PBEsol ΔSCF on r²SCAN+rVV10 geometries predicts that a surface W atom (bonded to 10 W, and to Cl and Mo of the adsorbate; level with the adsorbate-free surface's top heavy atom; one of 2 alike) beside reacted MoO2Cl2 (split into ClMoO2 (on W) and Cl (on W)) on bare W(110) slab (areal coverage of 0.88 per square nanometer) (remark: its lab check passed, but had no case like this; other products may be lower) has a W 4f7/2 binding energy (referenced to the Fermi level, calibrated to one measured line) of 31.16 eV and a ΔE_B(W 4f7/2) relative to the substrate line of -0.23 eV.

r²SCAN on r²SCAN+rVV10 geometries predicts that one NO molecule in Si28B6P4O75 model of BPSG with three B and two P for every 14 Si (at one cell's bottleneck, in a ring of 5 Si, 1 B, 1 P and 7 O atoms, centred 2.21 Å from the nearest atom of the undisturbed glass, closest contact N to B 2.52 Å) (remark: not checked against measurements; the glass is a bond-switching model; the search can miss sites where the gas takes an electron or reacts) has a gas permeation barrier, taken as the maximum insertion energy along the easiest path through the glass with respect to the free gas of 0.65 eV and a diffusion activation energy E_D (maximum along the most favourable pathway through the glass, measured from the most stable site) of 0.76 eV.